DFT results

Formula	Case	Method	Remark	Result
formation of HCl* and Si* from SiCl* and H* on the Si-terminated PtSi (011) facet (axis convention b < a < c)	-	harmonic transition-state theory on optB88-vdW//rev-vdW-DF2	the same calculation in rev-vdW-DF2 missed its lab check on barriers	base-10 logarithm of the per-site forward rate constant in s⁻¹ at 200 °C and unit coverages -6.1; base-10 logarithm of the per-site forward rate constant in s⁻¹ at 300 °C and unit coverages -2.7; base-10 logarithm of the per-site forward rate constant in s⁻¹ at 400 °C and unit coverages -0.3; log10 of the backward rate constant in site⁻¹ s⁻¹ at 300 °C and unit coverages 10.6
elementary step SiHOCH(CH₂N(CH₃)₂)(CH₃)* → dmap* + SiH* on NiSi(111) with Ni/Si termination	dmap: 1-dimethylamino-2-propoxide	harmonic transition-state theory on rev-vdW-DF2	this method missed its lab check on barriers; the surface itself rearranges; the saddle has no imaginary mode on a rigid slab; the barrier may be too low, as DFT didn't follow the whole path	lg(k_fwd/s⁻¹) at 200 °C 12.4; lg(k_fwd/s⁻¹) at 300 °C 12.4; lg(k_fwd/s⁻¹) at 400 °C 12.5
H elimination from cyclo[CH₂CHCHCHCHCH]* to give C₆H₆* and H* on the (0001) facet of Ru	-	harmonic transition-state theory on rev-vdW-DF2	this method missed its lab check on barriers	lg(k_fwd/s⁻¹) at 200 °C 9.4; lg(k_fwd/s⁻¹) at 300 °C 10.1; lg(k_fwd/s⁻¹) at 400 °C 10.6; log10 of the backward rate constant in site⁻¹ s⁻¹ at 300 °C and unit coverages 3.1
dissociation of adsorbed HCl into adsorbed Cl and H on Rh(111) with 6.0 preadsorbed N atoms per nm²	surface cell area 1.01 nm²	harmonic transition-state theory on rev-vdW-DF2	this method missed its lab check on clean surfaces' barriers; the layer has a lower arrangement that the search missed; the layer rearranges into a lower form than its reference	lg(k_fwd/s⁻¹) at 200 °C 13.0; lg(k_fwd/s⁻¹) at 300 °C 13.1; lg(k_fwd/s⁻¹) at 400 °C 13.1
the reaction SiHBr2* → SiBr2* + H* on Si/Ti-terminated C54-TiSi2(131) (axes a < b < c)	-	harmonic transition-state theory on r²SCAN+rVV10//rev-vdW-DF2	the same calculation in rev-vdW-DF2 missed its lab check on barriers; a reactant or product has no intact minimum	lg(k_fwd/s⁻¹) at 200 °C 5.2; lg(k_fwd/s⁻¹) at 300 °C 6.6; lg(k_fwd/s⁻¹) at 400 °C 7.6
Al(N(CH₃)₂)(ads) → Al(ads) + N(CH₃)₂(ads) on Mo(321)	-	harmonic transition-state theory on optB88-vdW//rev-vdW-DF2	the same calculation in rev-vdW-DF2 missed its lab check on barriers	lg(k_fwd/s⁻¹) at 200 °C 8.0; lg(k_fwd/s⁻¹) at 300 °C 8.9; lg(k_fwd/s⁻¹) at 400 °C 9.5; log10 of the backward rate constant in site⁻¹ s⁻¹ at 300 °C and unit coverages 4.6
surface reaction H₂O(ads) + I(ads) → HI(ads) + OH(ads) on Ni(111)	-	harmonic transition-state theory on optB88-vdW//rev-vdW-DF2	the same calculation in rev-vdW-DF2 missed its lab check on barriers	base-10 logarithm of the per-site forward rate constant in s⁻¹ at 200 °C and unit coverages -5.9; base-10 logarithm of the per-site forward rate constant in s⁻¹ at 300 °C and unit coverages -2.8; base-10 logarithm of the per-site forward rate constant in s⁻¹ at 400 °C and unit coverages -0.7; log10 of the backward rate constant in site⁻¹ s⁻¹ at 300 °C and unit coverages 10.3
CHCC(ads) → CH(ads) + C2(ads) on CoSi₂(111) with Si termination	-	harmonic transition-state theory on RPBE//rev-vdW-DF2	-	lg(k_fwd/s⁻¹) at 200 °C 0.3; lg(k_fwd/s⁻¹) at 300 °C 2.6; lg(k_fwd/s⁻¹) at 400 °C 4.3; log10 of the backward rate constant in site⁻¹ s⁻¹ at 300 °C and unit coverages 10.1
dissociation of adsorbed CH₃N(C)CHCH into adsorbed CH₃N(C)CHC and H on the Al/Co-terminated CoAl(110) surface	-	harmonic transition-state theory on rev-vdW-DF2	this method missed its lab check on barriers; the program warned about an electronic state	lg(k_fwd/s⁻¹) at 200 °C 11.7; lg(k_fwd/s⁻¹) at 300 °C 12.0; lg(k_fwd/s⁻¹) at 400 °C 12.3; log10 of the backward rate constant in site⁻¹ s⁻¹ at 300 °C and unit coverages 7.6
dissociation of adsorbed CH₃CCC(CH₃)O into adsorbed CH₃CCCCH₃ and O on the Al/Ni-terminated NiAl(110) surface	-	harmonic transition-state theory on r²SCAN+rVV10//rev-vdW-DF2	the same calculation in rev-vdW-DF2 missed its lab check on barriers	lg(k_fwd/s⁻¹) at 200 °C 4.4; lg(k_fwd/s⁻¹) at 300 °C 5.9; lg(k_fwd/s⁻¹) at 400 °C 6.9; log10 of the backward rate constant in site⁻¹ s⁻¹ at 300 °C and unit coverages 2.7; log10 of the reactive sticking coefficient at 300 °C 0.0
dissociation of adsorbed CNH₂ into adsorbed CNH and H on the Hf/N-terminated HfN(100) surface	-	harmonic transition-state theory on r²SCAN+rVV10//rev-vdW-DF2	the same calculation in rev-vdW-DF2 missed its lab check on barriers; the program warned about an electronic state	lg(k_fwd/s⁻¹) at 200 °C 7.5; lg(k_fwd/s⁻¹) at 300 °C 8.5; lg(k_fwd/s⁻¹) at 400 °C 9.2; log10 of the backward rate constant in site⁻¹ s⁻¹ at 300 °C and unit coverages -3.3
decomposition of NH₃* into NH₂* and H* over the Mo/Si-terminated (110) facet of MoSi₂ in its tetragonal phase	-	harmonic transition-state theory on rev-vdW-DF2	this method missed its lab check on barriers	lg(k_fwd/s⁻¹) at 200 °C -1.7; lg(k_fwd/s⁻¹) at 300 °C 0.8; lg(k_fwd/s⁻¹) at 400 °C 2.6; log10 of the backward rate constant in site⁻¹ s⁻¹ at 300 °C and unit coverages 1.0; log10 of the reactive sticking coefficient at 300 °C -4.8